1. Fr2PtSe2 [Immm, no. 71]: r2SCAN+rVV10 shifted to the HSE06 gap refractive index at 589 nm (along a) 3.08, refractive index at 589 nm (along b) 2.62, refractive index at 589 nm (along c) 2.29